Crystal & Space group & System & Functional & Result \\
\hline
orthorhombic ZrLu$_2$O$_5$ & Cmcm & (001) surface plane, 10.7 Å thin film & HISS+SOC & computed minimum vertical band gap 5.225 eV \\
rhombohedral Pd$_3$S$_2$ & R32 & - & DFT-PBEsol & enthalpy of formation -0.30 eV/atom \\